Simulation summary

| Formula | Space group | Theory | Mean first-shell distance at the I site [angstrom] |
|---|---|---|---|
| ZrI$_{4}$ (zirconium iodide) | P2/c | PBE+D3(BJ) | 2.874 |
| SiSeI$_{2}$ | C2/m | rev-vdW-DF2 | 2.784 |